DFT results

We ran r²SCAN energies of spin-polarised determinants on charge-neutral VV in 3C-SiC with germanium in the cap position and tin in the back position at an applied strain of (+0.5, +0.5, +0.5)% and found that its singlet-minus-triplet energy difference is 0.14 eV.
We ran r²SCAN with broken-symmetry determinants on the negative NV centre in a diamond crystal under (−0.8, −0.8, −0.4) percent strain and found that its singlet-minus-triplet energy difference is 0.30 eV.
When OV⁰ in 3C-SiC with back C at (−1, +1, +0.5)% strain is calculated with r²SCAN with broken-symmetry determinants, the singlet-minus-triplet energy difference is 0.11 eV.